r2SCAN meta-GGA gives an In atom (bonded to 5 O; 3.74 Å from the defect) at interstitial H (charge -1; as H on metal; nearest metals In at 1.7 Å, Zn at 2.5 Å, Ga at 2.7 Å, Ga at 2.7 Å and Ga at 3.6 Å) in InGaZnO4 (amorphous, quench rate = 3 K/ps) (remark: not checked against measurements; a learned potential made the glass; usually not the lowest form at this charge; includes a lasting rearrangement of the glass; without the cell's charged background, about 0.2 eV higher per unit of positive charge; with the core hole its sign may differ) an In 1s XPS binding energy shift (initial-state approximation) referenced to the mean of all In sites in the defect-free film of -0.02 eV and an In 1s binding energy shift without final-state effects, relative to the same atom in the absence of the defect of 0.00 eV.